{"compound": "clean α-quartz SiO2(0001), its surface capped by siloxane (Si-O-Si) bridges", "system": "gain peak (mostly the antisymmetric Si-O stretch of O bonded to two Si) in the infrared difference spectrum (after less before, reacting groups only, field normal to the surface, 20 cm-1 line width) of the step SiMe3(NMe2) → SiMe3* + NMe2*, cell covering 1.4 square nanometres", "method": "r2SCAN+rVV10", "remark": "not checked against measurements; the product may have lower forms", "IR band strength gained per cell, quoted for a single line with the same peak height [km/mol]": 190}